First-principles data

Na2ZnCoF7 (space group Imma) by r2SCAN+U -> me* (DOS) 21 mₑ, electron effective density of states (Nc) at 300 K 2.4e+21 cm^-3, separation between the lowest conduction band and the next one of the same spin 0.00 eV, hole effective mass mh* 2.6 mₑ, hole density-of-states effective mass 3.3 mₑ, Nv at 300 K 1.5e+20 cm^-3
Sr14Nb6O29 (space group P1, no. 1) by r²SCAN -> me* 4.50 mₑ
LaMgPdCu (space group R3m) by r²SCAN -> electric field gradient (EFG) Vzz at copper nuclei 5.05 ×10²¹ V/m², asymmetry parameter η of the Cu EFG tensor 0.00, magnitude of the Cu quadrupole coupling constant 26.9 MHz, highest Cu NQR frequency 13.4 MHz
SrZr(BO3)2 (space group R-3, no. 148) by r²SCAN -> in-plane (ab) electron effective mass 2.0 mₑ, electron m* (∥ c) 3.6 mₑ
HfFe6Ge6 (space group P6/mmm, no. 191) by r²SCAN -> real part of the dielectric constant at a wavelength of 633 nm 7.7, Im(ε) at 633 nm 25
δ1-lithium zinc orthophosphate by r²SCAN -> enthalpy of formation -2.3 eV per atom
La12Al5Sn (space group Immm, no. 71) by r²SCAN -> bare plasma frequency ωpl 1.25 eV, Fermi-surface rms average of vF 1.54 ×10⁵ m/s, ρ0λ product 52.5 ×10⁻¹⁶ Ω m², lowest Drude plasma frequency 1.15 eV, maximum Drude plasma frequency 1.32 eV, ρλ product along the best axis 46.0 ×10⁻¹⁶ Ω m²
NbAu2 (space group I4/mmm, no. 139) by r²SCAN -> G-modulus 48.7 GPa, modulus of elasticity in tension 133 GPa, Poisson's ratio 0.37, mass per unit volume 15.4 g/cm^3, bulk modulus (K) 171 GPa, universal anisotropy index A^U 0.40
Ba2TeS4 (space group P21/m, no. 11) by r2SCAN+rVV10 shifted to the HSE06 gap -> calculated E_onset − Eg 0.14 eV, E_onset (direct absorption, α = 10/μm) 2.60 eV, 589 nm absorption coefficient due to k-conserving transitions 0.00 per μm, maximum theoretical PV efficiency for a 0.5-micrometer-thick absorber (direct absorption only) 14.9 %
InSnSe2 (space group I4mm, no. 107) by r2SCAN+rVV10 -> atomic volume 26 Å³ per atom
Co2NiSi2 (space group Pmma) by r²SCAN -> atomic volume 11 Å³ per atom
La2Ni3IrAs4 (space group P-4m2) by r²SCAN -> mass per unit volume 8.98 g/cm^3
LaGdZn2As2O2 (space group P4mm) by r²SCAN -> magnetic moment per atom 0.0 μB/atom
Fe2Rh4GaAl (space group P4/mmm) by r²SCAN -> bare plasma frequency ωpl 4.40 eV, Fermi-surface rms average of vF 3.12 ×10⁵ m/s, ρ0λ product 15.1 ×10⁻¹⁶ Ω m², lowest Drude plasma frequency 4.29 eV, maximum Drude plasma frequency 4.45 eV, ρλ product along the best axis 13.9 ×10⁻¹⁶ Ω m²
HfGaSi (space group Cmcm, no. 63) by r²SCAN -> G-modulus 86.3 GPa, modulus of elasticity in tension 211 GPa, Poisson's ratio 0.22, mass per unit volume 9.07 g/cm^3, bulk modulus (K) 124 GPa, universal anisotropy index A^U 0.54
Au2SeCl6 (space group C2/c, no. 15) by r2SCAN+rVV10 -> electric field gradient (EFG) Vzz at selenium nuclei -8.34 ×10²¹ V/m², asymmetry parameter η of the Se EFG tensor 0.47